Q: What does r²SCAN give for Y2Ni2Ga (space group Immm)?
A: The volume is 18 Å³/atom.

Q: What does r2SCAN+rVV10 give for FrRa₂SbBr₂ (space group P3̄m1, no. 164)?
A: The density is 6.55 g/cm³ and the energy above competing phases is 76 meV/atom.

Task: estimate the r2SCAN+U result for lithium ferrite (space group Imma, no. 74).
Answer: largest atomic moment 3.94 μB, magnetisation 0.40 T and lead of parallel spins over the best other order -235 meV per magnetic atom
When LiFe5O8 (P4332) is measured, the saturation magnetisation is 0.39 T (saturation).

Q: What does HSE06+D3 give for NaNbSe₂ (space group P6₃/mmc, no. 194)?
A: The computed least direct gap is 1.74 eV, the density is 6.02 g/cm³ and the energy above competing phases is 15 meV/atom.